Simulation summary

With SevenNet-l3i5 (machine-learned potential), we obtain for Mo4WAl in C2/m, #12 (-2% (001) biaxial strain) a strain energy E_s of 10.75 meV atom⁻¹ and an average in-plane stress (σ_xx + σ_yy)/2 (tensile > 0) of -5.408 GPa.
Calculations on GaBiS4 in Cmmm, #65 with WC yield an average DOS within approximately ±0.2 eV of the Fermi level of 0.723 states/eV per atom.
Calculations on uranium monoantimonide (USb) in Pm-3m, #221 with r²SCAN yield an average DOS within approximately ±0.2 eV of the Fermi level of 0.528 states/eV per atom, an average v_F of 2.175 10⁵ m/s, a spin polarization around the Fermi energy of 70.38 %, a shear modulus (VRH average) of 29.78 GPa, a polycrystalline Young's modulus (Hill) of 79.56 GPa and a C11 of 121.8 GPa.
With r²SCAN, we obtain for SrMgPd2Hg in I-4m2, #119 an atomic volume of 22.3 Å^3/atom.
Calculations on CdLi4As2 in R-3m, #166 with PET-OMAD-S (machine-learned potential) yield a C11 of 71.40 GPa, a C12 of 41.12 GPa, a C13 of 13.75 GPa, a C33 of 88.72 GPa and a C44 of 18.79 GPa.
Calculations on MoPd5 in Cmmm, #65 with MACE-MPA-0 (machine-learned potential) yield a lowest optical phonon frequency at Γ (imaginary shown as negative) of 102.5 cm⁻¹.
With SevenNet-0 (machine-learned potential), we obtain for V2Cr3 in I4/mmm, #139 an E_f of -0.13 eV atom⁻¹.
With GGA-PBEsol, we obtain for L21 CrCo2Ge (-3% (110) biaxial strain) an atomic volume of 10.9 Å^3/atom.
Calculations on TiGa7 in Fm-3m, #225 with GGA-PBEsol yield an E_f of -0.13 eV atom⁻¹.
With GGA-PBEsol, we obtain for Ca2Zr2S3O3 in Fmm2, #42 (remark: doubtful) a hole effective mass m_h* harmonically averaged over directions of 0.714 m_0.
Calculations on Pd5InSb in P4/mmm, #123 with PET-OMAD-S (machine-learned potential) yield an E_f of -0.48 eV atom⁻¹.
With GGA-PBEsol, we obtain for MnCoPtAl in F-43m, #216 (+1% (110) biaxial strain) an orbital moment of the most magnetic element of 0.028 μ_B, a strain energy E_s of 2.816 meV atom⁻¹ and an average in-plane stress (σ_xx + σ_yy)/2 (tensile > 0) of 3.516 GPa.
Calculations on Ga2S3 in R-3m (at 4.5 GPa) with r2SCAN+D3(BJ) yield a change in cell volume of -7.793 %.
With GGA-PBEsol, we obtain for Cd3Be2STe4 in Cm, #8 ([010], [100] shear strain component = +4.5%) a conduction-band effective mass of 0.14 m_0.
Calculations on hafnium(IV) chloride (HfCl4) in P2/c, #13 (-1% (001) biaxial strain) with LDA yield a conduction-band effective mass of 2.42 m_0.
Calculations on MnFeCo3Ni2Pd in C2/m, #12 with r²SCAN yield an E_f of -0.07 eV atom⁻¹.